Simulation summary

## HgGaBr (P3m1)
r2SCAN+rVV10 results
states at Fermi level with spin-orbit coupling: 0.03 per eV per atom